Computed values

With GGA-PBEsol, we obtain for cobalt volume diffusion in crystalline fcc rhodium (remark: the same calculation in r2SCAN missed its lab check) a migration barrier of the pair of substitutional Co and a vacancy on Rh sites of 1.74 eV.